DFT results

silicon (space group No. 12) / DD-r2SCANH / theoretical widest gap near the Fermi level 0.783 eV / theoretical gap between filled and empty levels 0.783 eV [expt.: Si (α): band gap = 1.1 eV]
Ga4V2Ca (space group No. 139), Ca_Ga[0] center, supercell size: 28 atoms / PBEsol / density of states within about 0.4 eV of the Fermi level 0.763 states/eV per atom
AlAg3 (100) (space group No. 12), film 4.0 angstroms in thickness / r2SCAN+SOC (remark: doubtful: the cells may differ in a second way, such as a distortion that only some of them made, so their differences needn't come from the stated change) / density of states within about 0.2 eV of the Fermi level 0.260 states/eV per atom
Sc4Pd2AgGa (space group R-3m) / PBEsol / density of states within about 0.4 eV of the Fermi level 0.760 states/eV per atom
NbLi2O3 (space group No. 12), Zn_Li center (site 3 of 3), site fraction 1/12 / HSE06 (remark: doubtful: it includes the strain energy of another functional's geometry) / substitution energy 3.10 eV
Ti3CoS6 (space group R-3), neutral Ti vacancy (site 1 of 2), 30-atom cell, from the pure elements / r²SCAN (remark: doubtful: the cells may be in different spin or electronic states, so their differences needn't come from the stated change) / formation energy 4.37 eV
Ti2GaC (space group R3m), (11-20) surface, 9.1 Å film / HSE06 / theoretical band gap 0.00 eV
SnHf2Se6, Hf_Sn[0] center in a sheet, 36-atom simulation cell, with respect to the elemental phases / r²SCAN / formation energy -3.83 eV